formula; space group; method; Np–F nearest-neighbor distance [Å]; Cs–F nearest-neighbor distance [Å]
Cs3F7Np; Cm; r2SCAN+U; 2.21; 2.90